| Crystal | Space group | Method | Result |
|---|---|---|---|
| AuCuSn8 | C222 | optB88-vdW | average volume per atom 25.5 A^3/atom |
| orthorhombic InS (indium(II) sulfide) | No. 62 | RPBE | density of states within about 0.2 eV of the Fermi energy 0.212 states/eV per atom |